Calculated properties

Ga3Al3P5As in P3m1, neutral P vacancy (site 3 of 5), 36-atom cell, from the pure elements by PET-OMat-S+D3(BJ) (machine-learned potential) -> formation energy 3.75 eV
TaWO4 in P-421m by LAK -> calculated band gap 0.00 eV